Simulation summary

Crystal	Space group	Case	Method	Lowest optical phonon at the zone centre (negative if imaginary) [cm⁻¹]
rhombohedral GaAl4PAs4	R3m, #160	-	PBEsol	47.50
A15 W	-	-1.2% biaxial strain in the (110) plane	EAM (force field)	77.75
triclinic SiAsS	P-1, #2	-	rev-vdW-DF2	108.1
orthorhombic LiAuNb	Cmme, #67	at 3 GPa	r2SCAN	44.40
rhombohedral SnPbSSe	R3m, #160	at 0.5 GPa	PET-OMAD-S (machine-learned potential)	40.91
orthorhombic Cd2GaAlZn4Ba2	Amm2, #38	-	r2SCAN	44.30
rhombohedral YCsSeTe	R3m, #160	-	PET-OMat-S (machine-learned potential)	50.77
rhombohedral Ag3K3P2	R-3m, #166	-	PBEsol	65.87
Be2SnPbP4	I-4	-	PET-OMAD-S (machine-learned potential)	84.84
tetragonal Al6Cu2RhPt3	I4mm, #107	+2% biaxial strain in the (001) plane, other dimensions held	PET-OMat-S (machine-learned potential)	25.41
Au3NbSe4	P-43m	-	PBEsol	34.52
tetragonal ZnAu2SiS4	I-42m, #121	-	PBEsol	-42.02